First-principles data

compound, system, method, iridium–bromine distance [Å]
gaseous IrBr⁺, "quartet, cation of: iridium monobromide", ωB97X-D3(BJ), 2.224